Calculated properties

[DFT-PBE] YMnBi2 (I4/mmm, #139), +4.5% (100) biaxial strain, out-of-plane dimension fixed: DOS within ~0.2 eV of EF = 0.520 states/eV per atom, near-EF spin polarization = -48.48 %, largest on-site spin moment = 3.991 μB, elastic strain energy = 34.80 meV per atom, average of the two in-plane principal stresses (tension taken as positive) = 4.520 GPa
[PET-OMAD-S (machine-learned potential)] InAl2Sb3 (P3m1, #156), +1.5% strain applied along the [1-100] axis: lowest zone-center optical phonon frequency (negative if imaginary) = 36.64 cm^-1
[DFT-PBE] Mo2Co (Fm-3m) (remark: not the ground state): DOS within ~0.2 eV of EF = 1.395 states/eV per atom, average electron speed at the Fermi level = 3.175 10⁵ m/s, near-EF spin polarization = 4.17 %
[rev-vdW-DF2] SiC (Imm2, #44) (remark: doubtful): DOS within ~0.2 eV of EF = 0.234 states/eV per atom
[DFT-PBE] Sr2HfNbO6 (P4/mmm): average volume per atom = 13.8 Å³/atom
[DFT-PBE] ordered InP0.4As0.6 (Imm2, #44) (remark: doubtful): Voigt–Reuss–Hill shear modulus = 27.35 GPa, Hill-averaged Young's modulus = 69.91 GPa, Voigt-Reuss-Hill Poisson ratio ν_VRH = 0.278, empirically estimated Vickers hardness = 4.130 GPa, vL (polycrystal) = 4.196 km s⁻¹, isotropic aggregate VS = 2.327 km s⁻¹
[DFT (LDA)] BaPbZr2O6 (I4mm) (remark: doubtful: it includes the strain energy of another functional's geometry): enthalpy of formation = -3.23 eV atom⁻¹
[DFT-PBEsol] YInN2 (R-3m): K0 = 172 GPa
[DFT-PBE] MnCl3, two-dimensional (2D) nanosheet, fixed TiCl3 cell: largest on-site spin moment = 3.707 μB
[r2SCAN+D3(BJ)] NbMoReWS8 (Pmm2, #25), -1% (010) biaxial strain: longest W–neighbour distance in the first coordination sphere = 2.411 Å, strain perpendicular to the (010) plane = 0.183 %
[GFN1-xTB (tight binding)] GeSi6C7 (R3m, #160), pressure: 1.5 GPa: average volume per atom = 12.3 Å³/atom
[DFT-PBE] FeNiB2 (Pmc2_1, #26), -1.5% strain applied along the [100] axis (remark: doubtful): DOS within ~0.2 eV of EF = 0.347 states/eV per atom